{"formula": "CdZn₂I₆(101̄) surface", "sg": "#7", "xc": "r²SCAN+rVV10", "surface energy γ [J m-2]": 0.1}
{"formula": "Rh₇Ag₂In₈", "sg": "#139", "xc": "r²SCAN, with independent particles", "thin-film extinction coefficient (k) at λ = 193 nm": 1.83, "optical constant n of the film at a wavelength of 193 nm": 2.21, "film thickness required to reach an optical density of 3 at 193 nm [nm]": 57}
{"formula": "SiB₂O₅", "sg": "#4", "case": "temperature: 300", "xc": "HSE06", "lattice thermal conductivity along the most conductive direction at room temperature from the Boltzmann transport equation with HSE06 [W/m·K]": 28.88, "isotopically pure mean κ_L at room temperature (HSE06, BTE) [W/m·K]": 20.87, "4ph share of the total scattering rate of heat-carrying phonons at room temperature (HSE06 phonon BTE) [%]": 9.3, "κ-weighted median phonon MFP (HSE06, BTE, 300 K) [nm]": 61.6, "κ_ph(300 K) along a from HSE06 Boltzmann transport calculations [W/m·K]": 14.19, "κ_L along b at room temperature (BTE, HSE06) [W/m·K]": 18.58}
{"formula": "AgCuCdSiSe4", "sg": "I-4", "case": "(102) surface", "xc": "r2SCAN", "surface energy γ [J m-2]": 0.4}
{"formula": "chalcopyrite cadmium silicon phosphide", "experimental value": "density 4 g/cm³ (chalcopyrite)", "xc": "r2SCAN", "volumetric mass density [g/cm3]": 3.97, "signed distance to the hull of all other phases (positive above) [meV per atom]": -114, "cohesive energy E_c [eV per atom]": 3.42}
{"formula": "CuSbTeSe(001) surface", "sg": "#62", "xc": "r²SCAN+rVV10", "surface energy γ [J m-2]": 0.2}
{"formula": "Sr₂Ga₂O₅", "sg": "#61", "xc": "HSE06", "net magnetization [μ_B/atom]": 0.0}
{"formula": "Sr₂Cu₂O₅", "sg": "#13", "xc": "r²SCANh", "net magnetization [μ_B/atom]": 0.0}
{"formula": "hexavanadium tridecaoxide", "sg": "#69", "experimental value": "V6O13 (C2/m): density 3.91 g/cm³", "xc": "r2SCAN", "volumetric mass density [g/cm3]": 3.97, "signed distance to the hull of all other phases (positive above) [meV per atom]": 11, "cohesive energy E_c [eV per atom]": 6.00, "density of states at the Fermi energy [per eV per atom]": 0.28}
{"formula": "chalcopyrite BeSiAs₂", "sg": "#122", "xc": "r2SCAN", "optical dielectric constant calculated with r2SCAN": 9.63}
{"formula": "Mg₃VO₄", "sg": "#221", "case": "temperature: 300", "xc": "Boltzmann equation in r²SCAN+U", "mean relative phonon linewidth at room temperature (BTE, r2SCAN+U) [%]": 0.68, "relative contribution of phonon coherences to the lattice thermal conductivity at room temperature (BTE, r2SCAN+U) [%]": 1.30}
{"formula": "wurtzite silicon carbide", "experimental value": "band gap 3.3 eV (2H, 298 K, indirect, approximate)", "xc": "HISS", "calculated E_g (HISS) [eV]": 3.67, "calculated HISS minimum direct gap minus fundamental gap [eV]": 2.03}
{"formula": "KCd4P3", "sg": "R-3m", "xc": "r²SCAN+rVV10", "volumetric mass density [g/cm3]": 5.02, "signed distance to the hull of all other phases (positive above) [meV per atom]": -32, "cohesive energy E_c [eV per atom]": 2.40}
{"formula": "InSiPSe", "sg": "#160", "xc": "r²SCAN+rVV10", "G-modulus [GPa]": 22, "Young's modulus E [GPa]": 55}
{"formula": "NaRhS₂(101̄7) surface", "sg": "#166", "xc": "r2SCAN", "surface energy γ [J m-2]": 0.7}
{"formula": "CuAu₃Ga₂Al₂Te₈", "sg": "#3", "xc": "r²SCAN+rVV10", "r2SCAN phonon thermal conductivity in the a direction at room temperature from Boltzmann transport theory [W/m·K]": 0.27, "lattice thermal cond. κ_latt ∥ b (T = 300 K, r2SCAN, Boltzmann eq.) [W/m·K]": 0.92, "c-axis phonon thermal conductivity κ_ph at room temperature (Boltzmann transport equation, r²SCAN meta-GGA) [W/m·K]": 0.81, "MFP below which phonons contribute 50% of κ_lat at room temperature (r²SCAN, BTE) [nm]": 12.6, "average lattice thermal conductivity κ_L at room temperature without isotope scattering (Boltzmann transport equation, r2SCAN) [W/m·K]": 0.67, "4ph scattering rate Γ_4ph normalised by the total rate for heat-carrying modes at room temperature (BTE with r2SCAN force constants) [%]": 24.1}
{"formula": "Bi₂SiTe₄", "sg": "#166", "xc": "HSE06", "remark": "without spin-orbit coupling", "calculated VBM–CBM gap [eV]": 0.9}
{"formula": "La₈BiP₆S", "sg": "#225", "xc": "PBEsol", "average volume per atom [Å³ per atom]": 27}
{"formula": "BaSr₃In₆Ga₂Ge₁₅(123̄2) surface", "sg": "#146", "xc": "r2SCAN", "surface energy γ [J m-2]": 0.7}
{"formula": "FeCrWO6", "sg": "P312", "xc": "r²SCANh", "calculated VBM–CBM gap [eV]": 2.1}
{"formula": "InGaTe₅", "sg": "#82", "xc": "HSE06", "calculated VBM–CBM gap [eV]": 1.7}
{"formula": "LiCu₂Si", "sg": "#225", "xc": "r2SCAN", "calculated VBM–CBM gap [eV]": 0.0}
{"formula": "calcium cyanamide", "sg": "#166", "experimental value": "formation enthalpy -350.6 kJ/mol, or -0.9084 eV/atom (F5_1, 298 K)", "xc": "r²SCAN+rVV10", "enthalpy of formation [eV per atom]": -1.1}
{"formula": "Li₂GeSe₃", "sg": "#38", "xc": "ensemble Monte Carlo (on r²SCAN's valleys corrected by HSE06)", "remark": "with couplings borrowed from higher states", "v_drift (electrons, F = 100 kV/cm) [10⁷ cm/s]": 1.15}
{"formula": "copper vanadium telluride", "sg": "#215", "case": "temperature: 600, bands: hse06, carriers: holes, doping: 19", "xc": "AMSET without the carriers' screening of phonons (r²SCAN's bands fitted to HSE06's, with spin-orbit coupling)", "AMSET thermopower at 600 K for 10¹⁹ cm⁻³ hole doping [uV/K]": 380, "maximum p-type power factor at 600 K from AMSET [μW/(cm K²)]": 35.0, "AMSET best-axis power factor S²σ at optimal hole doping at 600 K [μW/(cm K²)]": 35.0, "ratio of the maximum p-type power factor along the best axis to the worst-axis power factor at the same carrier concentration (AMSET, 600 K)": 1.0, "p-type zT_max at 600 K for an assumed κ_lat": 1.14}
{"formula": "Hf₃Zr₂C₂", "sg": "#8", "xc": "r2SCAN", "average volume per atom [Å³ per atom]": 17}
{"formula": "W₃Al", "sg": "#223", "xc": "r2SCAN", "bulk elastic modulus [GPa]": 268}
{"formula": "AgAuS₂", "sg": "#12", "xc": "HSE06 with spin-orbit coupling", "signed inversion gap at the HSE06 level (positive if normal, negative if inverted) [eV]": 1.86, "energy gap E_g from HSE06 with spin-orbit interaction [eV]": 0.27, "HSE06 topological band gap [eV]": 0.00}
{"formula": "ThRu4As10P2", "sg": "C2/m", "xc": "PBEsol", "average volume per atom [Å³ per atom]": 17}
{"formula": "Li₈TaO₆", "sg": "#2", "xc": "HSE06 with independent particles, at long wavelengths", "static birefringence Δn (HSE06, IPA)": 0.034, "HSE06 independent-particle refractive index in the long-wavelength limit": 1.80}
{"formula": "MAX-phase niobium gallium carbide(101̄1) surface", "xc": "r2SCAN", "surface energy γ [J m-2]": 2.2}
{"formula": "RuOsIr₄Zn₂Ga₄Ge₄", "sg": "#34", "xc": "r2SCAN", "bulk elastic modulus [GPa]": 181}